HSE03 gives InSiTe3 (P-31m) (+1.5% shear strain between [11-20] and [1-100]) an onset of strong absorption (10 per μm) of 1.719 eV, a reflectance at 589 nm of 35.90 %, a refractive index at 589 nm of 3.772, an extinction coefficient at 589 nm of 0.874, a refractive index at 193 nm of 1.564 and an extinction coefficient at 193 nm of 2.657.
DFT (r2SCAN) predicts that AuRhO2 (R-3m) (+5.4% shear strain between [1-100] and [0001]) has an onset of strong absorption (10 per μm) of 1.537 eV, a reflectance at 589 nm of 41.43 %, a refractive index at 589 nm of 3.584, an extinction coefficient at 589 nm of 1.861 and a refractive index at 193 nm of 1.837.
r2SCAN+D3(BJ) predicts that germanium tetrafluoride (I4̄3m) (at p = 3 GPa) has an onset of strong absorption (10 per μm) of 6.503 eV, a reflectance at 589 nm of 3.462 %, a refractive index at 589 nm of 1.457, an extinction coefficient at 589 nm of 0.000, a refractive index at 193 nm of 1.740 and an extinction coefficient at 193 nm of 0.122.
hybrid DFT (HSE06) gives Bi₂LaGaO₆ (R3) (in the unit cell of Bi₂LaAlO₆) an onset of strong absorption (10 per μm) of 4.330 eV, a reflectance at 589 nm of 14.89 %, a refractive index at 589 nm of 2.257, an extinction coefficient at 589 nm of 0.000, a refractive index at 193 nm of 2.529 and an extinction coefficient at 193 nm of 1.274.